{"formula": "a-Hf-Ta-Al-Zr-O (cation ratio Hf:Ta:Al:Zr = 37:31:25:7)", "xc": "r2SCAN+rVV10", "remark": "a learned potential made the glass; this method failed its lab check; its conductivities tend to be low", "AF thermal conductivity at 300 K [W m-1 K-1]": 0.775, "thermal diffusivity (300 K) [mm²/s]": 0.326}
{"formula": "a-Zr-Ti-Bi-O (cation ratio Zr:Ti:Bi = 65:22:13)", "xc": "r2SCAN+rVV10", "remark": "a learned potential made the glass; this method failed its lab check; its conductivities tend to be low", "AF thermal conductivity at 300 K [W m-1 K-1]": 0.961, "thermal diffusivity (300 K) [mm²/s]": 0.385}
{"formula": "a-Hf-La-O (cation ratio Hf:La = 62:38)", "xc": "r2SCAN+rVV10", "remark": "a learned potential made the glass; this method failed its lab check; its conductivities tend to be low", "AF thermal conductivity at 300 K [W m-1 K-1]": 0.781, "thermal diffusivity (300 K) [mm²/s]": 0.335}
{"formula": "a-Al-Mg-Hf-Si-O (cation ratio Al:Mg:Hf:Si = 41:27:18:14)", "xc": "r2SCAN+rVV10", "remark": "a learned potential made the glass; this method failed its lab check; its conductivities tend to be low", "AF thermal conductivity at 300 K [W m-1 K-1]": 1.01, "thermal diffusivity (300 K) [mm²/s]": 0.419}
{"formula": "amorphous Y64Hf36 oxide", "xc": "r2SCAN+rVV10", "remark": "a learned potential made the glass; this method failed its lab check; its conductivities tend to be low", "AF thermal conductivity at 300 K [W m-1 K-1]": 0.872, "thermal diffusivity (300 K) [mm²/s]": 0.364}
{"formula": "a-Si-Al-Ge-O (cation ratio Si:Al:Ge = 52:28:20)", "xc": "r2SCAN+rVV10", "remark": "a learned potential made the glass; this method failed its lab check; its conductivities tend to be low", "AF thermal conductivity at 300 K [W m-1 K-1]": 0.795, "thermal diffusivity (300 K) [mm²/s]": 0.440}
{"formula": "a-Hf-Sc-Zr-Si-O (cation ratio Hf:Sc:Zr:Si = 59:17:15:9)", "xc": "r2SCAN+rVV10", "remark": "a learned potential made the glass; this method failed its lab check; its conductivities tend to be low", "AF thermal conductivity at 300 K [W m-1 K-1]": 0.830, "thermal diffusivity (300 K) [mm²/s]": 0.335}
{"formula": "a-Al-Nb-Ti-O (cation ratio Al:Nb:Ti = 50:35:15)", "xc": "r2SCAN+rVV10", "remark": "a learned potential made the glass; this method failed its lab check; its conductivities tend to be low", "AF thermal conductivity at 300 K [W m-1 K-1]": 1.05, "thermal diffusivity (300 K) [mm²/s]": 0.442}